With PBE, we obtain for the (11-20) surface of YAlInN3 [P3m1] (9.7 Å film) (remark: doubtful: it includes the strain energy of another functional's geometry) a surface energy of 1.6 J/m2.
Calculations on a (0001)-oriented surface of rhombohedral Cu3 In1 O2 [R-3m] (13.0 Å slab) with PBEsol yield a surface energy of 0.1 J/m2.
With PBEsol, we obtain for a (010)-oriented surface of orthorhombic Nb1 Ta1 [Cmmm] (4.6 Å slab) a surface energy of 2.5 J/m2.
With MACE-MPA-0 (machine-learned potential), we obtain for a (100)-oriented surface of body-centered tetragonal zinc monoxide (11.0 Å slab) a surface energy of 0.6 J/m2.